* gallium zinc oxide (amorphous, 1 Ga per 1 Zn), Zn atom (bonded to 5 O; to 4 O without the defect; 2.66 Å from the defect) at interstitial H (charge -1; as a hydroxyl; nearest metals Zn at 2.5 Å, Ga at 2.6 Å, Ga at 2.6 Å, Zn at 2.7 Å and Zn at 2.9 Å): LAK on r2SCAN geometries (remark: such values missed their lab check; a learned potential made the glass; metals trap two of the electrons) ⁶⁷Zn quadrupolar coupling constant C_Q 20.3 MHz
* indium zinc oxide (amorphous, 1 In per 2 Zn), Zn atom (bonded to 3 O; to 4 O without the defect; 2.41 Å from the defect) at an O vacancy (charge 0; the missing O was bonded to 1 In and 3 Zn; nearest metals Zn at 1.7 Å, In at 2.4 Å, Zn at 2.4 Å, Zn at 2.7 Å and Zn at 3.0 Å): LAK on r2SCAN geometries (remark: such values missed their lab check; a learned potential made the glass) ⁶⁷Zn quadrupolar coupling constant C_Q 46.5 MHz
* gallium zinc oxide (amorphous, 2 Ga per 1 Zn), Zn atom (bonded to 5 O; to 6 O without the defect; 2.97 Å from the defect) at an O vacancy with one H 2.5 Å away (charge -1; as H on metal; the missing O was bonded to 2 Ga and 2 Zn; the metals nearest to the vacant site are Zn at 1.6 Å, Ga at 2.1 Å, Ga at 2.2 Å, Zn at 2.4 Å and Ga at 3.6 Å): LAK on r2SCAN geometries (remark: such values missed their lab check; a learned potential made the glass; metals trap two of the electrons) ⁶⁷Zn quadrupolar coupling constant C_Q 22.0 MHz
* amorphous In-Ga-Zn-O (In:Ga:Zn = 1:2:1), Zn atom (bonded to 4 O; 3.70 Å from the defect) at interstitial H (charge -1; as H on metal; nearest metals Ga at 1.5 Å, Zn at 2.3 Å, Ga at 3.1 Å, Ga at 3.2 Å and Ga at 3.2 Å): LAK on r2SCAN geometries (remark: such values missed their lab check; a learned potential made the glass; usually not the lowest form at this charge) ⁶⁷Zn quadrupolar coupling constant C_Q 19.8 MHz